DFT (r2SCAN) gives a nanosheet of NbWS3Se an a-axis lattice constant of 3.311 Å, a unit cell dimension b of 5.740 Å and a thickness d from the bottommost to the topmost atom of 3.245 Å.
DFT (PBEsol) gives a thin (101)-oriented layer of Sr2Ag (about 10 Å thick) an a-axis lattice constant of 6.564 Å, a unit cell dimension b of 6.564 Å, a mean nearest-neighbour distance of 3.131 Å and a thickness d from the bottommost to the topmost atom of 8.678 Å.
DFT (r2SCAN) gives Ni2VPO7 (Cm, no. 8) an a-axis lattice constant of 6.269 Å, a unit cell dimension b of 8.335 Å and a lattice constant c of 4.720 Å.
DFT (r2SCAN) gives Au substituting for Si (next to 6 Co and 3 Ti) in TiCoSi (P-62m) (16.7% Au) an a-axis lattice constant of 5.957 Å, a lattice constant c of 3.851 Å, an average distance from the dopant site to its 9 nearest neighbors of 2.536 Å and a ΔV/V (per-atom volumes) of 3.472 %.
r2SCAN+D3(BJ) predicts that Pb substituting for In (site 2 of 5) in In5GaSe6 (P3m1) (1 in 20) has an a-axis lattice constant of 3.989 Å, a lattice constant c of 25.20 Å, an average distance from the dopant site to its 4 nearest neighbors of 2.845 Å and a ΔV/V (per-atom volumes) of 0.867 %.
DFT (r2SCAN) gives a zinc substitutional on gallium in VFe6Ga (P4/mmm, no. 123) (1 in 4) (remark: doubtful) an a-axis lattice constant of 4.064 Å, a lattice constant c of 5.876 Å, an average distance from the dopant site to its 8 nearest neighbors of 2.515 Å and a ΔV/V (per-atom volumes) of 0.042 %.
DFT (PBEsol) gives a (110) film of MnPt2Al (about 12 Å thick) (remark: not the ground state) an a-axis lattice constant of 4.025 Å, a unit cell dimension b of 7.044 Å, a mean nearest-neighbour distance of 2.599 Å and a thickness d from the bottommost to the topmost atom of 10.59 Å.
DFT (r2SCAN) gives SrNb2O6 (C2/m, no. 12) an a-axis lattice constant of 9.995 Å, a unit cell dimension b of 3.868 Å and a lattice constant c of 7.546 Å.
DFT (r2SCAN) predicts that a silver substitutional on magnesium in Mg2Rh (I4/mcm, no. 140) (1 in 16) has an a-axis lattice constant of 6.145 Å, a lattice constant c of 5.824 Å, an average distance from the dopant site to its 4 nearest neighbors of 2.736 Å and a ΔV/V (per-atom volumes) of -0.353 %.
DFT (r2SCAN) gives Sr2Ag4BiSb3 (C222, no. 21) an a-axis lattice constant of 6.636 Å, a unit cell dimension b of 6.677 Å and a lattice constant c of 12.07 Å.
DFT (r2SCAN) gives an aluminum substitutional on silicon in CoPdSi (P4/nmm, no. 129) (1 in 8) an a-axis lattice constant of 3.514 Å, a lattice constant c of 6.159 Å, an average distance from the dopant site to its 9 nearest neighbors of 2.491 Å and a ΔV/V (per-atom volumes) of 1.154 %.
r2SCAN+D3(BJ) gives WMoSeTe3 (Pm, no. 6) an a-axis lattice constant of 6.202 Å, a unit cell dimension b of 3.436 Å, a lattice constant c of 14.12 Å and an angle β between the conventional lattice vectors a and c of 94.39 °.